Crystal & System & Method & Remark & Result \\
\hline
dissociation of adsorbed CH$_2$OH into adsorbed HCHO and H on the Al/Ru-terminated RuAl(110) surface & - & RPBE//rev-vdW-DF2 & - & intrinsic activation energy of the surface step, from the adsorbed reactant 0.58 eV \\
reaction Cu(hfac)* → Cu* + hfac* on Al/Cu-terminated θ-CuAl2(101) & hfac: hexafluoroacetylacetonate & rev-vdW-DF2 & this method missed its lab check; the saddle has no imaginary mode on a rigid slab; the surface itself rearranges; the barrier may be far too high, as the path may not begin at the reactant's lowest pose & intrinsic activation energy of the surface step, from the adsorbed reactant 0.52 eV \\
acac-release step BH$_2$OC(CH$_3$)(CHC(CH$_3$)(O))* ⟶ acac* + BH$_2$* at the Ru(10$\bar{1}$1) surface & acac: acetylacetonate & optB88-vdW//rev-vdW-DF2 & the same calculation in rev-vdW-DF2 missed its lab check; a lower, chelated state may have been missed & intrinsic activation energy of the surface step, from the adsorbed reactant 0.81 eV \\
reaction Ir(C2H4)2(Cp)* → Ir(cyclo[CCHCHCHCH])(C2H4)2* + H* on Ir(111) precovered with 3.7 NH per nm² & supercell area of 1.61 nm² & r²SCAN+rVV10//rev-vdW-DF2 & the same calculation in rev-vdW-DF2 missed its lab check on clean surfaces' barriers; the layer has a lower arrangement that the search missed; the layer rearranges into a lower form than its reference; the search may have missed a lower arrangement of the layer & intrinsic activation energy of the surface step, from the adsorbed reactant 0.24 eV \\
the reaction SiH2Cl2* → SiHCl2* + H* on Si-terminated PtSi(011) (axes b < a < c) precovered with 15.8 Si per nm² & 1.58 nm² cell & optB88-vdW//rev-vdW-DF2 & the same calculation in rev-vdW-DF2 missed its lab check on clean surfaces' barriers; the search may have missed a lower arrangement of the layer & intrinsic activation energy of the surface step, from the adsorbed reactant 0.68 eV; transition-state energy relative to the gas-phase reactant 0.17 eV \\
the reaction CH3CH2OH* → CH2CH2OH* + H* on Rh(111) precovered with 3.0 CH2CHCH2 per nm² & 1.01 nm² cell & optB88-vdW//rev-vdW-DF2 & the same calculation in rev-vdW-DF2 missed its lab check on clean surfaces' barriers & intrinsic activation energy of the surface step, from the adsorbed reactant 1.02 eV; reverse reaction barrier with respect to separately adsorbed products 0.68 eV \\
decomposition of AlI$_3$* to AlI$_2$* + I* over Al/Ni-terminated NiAl(110) in the presence of coadsorbed CH$_2$CHCH$_2$ (3.2 nm⁻²) & supercell area of 0.94 nm² & RPBE//rev-vdW-DF2 & the layer rearranges into a higher form than its reference, and a lower one may exist; the surface itself rearranges; the reactant is unbound in this method, so this means little & intrinsic activation energy of the surface step, from the adsorbed reactant 0.44 eV \\
MoCl$_4$* → MoCl$_3$* + Cl* on the Si-terminated Mo$_3$Si(110) surface with 3.7 N(CH$_3$)$_2$/nm² preadsorbed & supercell area of 1.35 nm² & r²SCAN+rVV10//rev-vdW-DF2 & the same calculation in rev-vdW-DF2 missed its lab check on clean surfaces' barriers; the layer rearranges into a higher form than its reference, and a lower one may exist; the search may have missed a lower arrangement of the layer & intrinsic activation energy of the surface step, from the adsorbed reactant 0.70 eV; transition-state energy relative to the gas-phase reactant -2.16 eV; TS energy shift, covered minus clean surface, gas-referenced 0.70 eV \\